First-principles data

At the r2SCAN+rVV10 level, Hf$_{0.5}$Zr$_{0.5}$O$_2$ (Pca2₁) ((101) film at +2% biaxial strain, one quasi-random Hf16Zr16O64 cell) (remark: not checked against measurements) shows a lattice parameter a of 5.260 angstrom, a cell parameter b of 5.141 angstrom and a lattice constant c of 5.072 angstrom.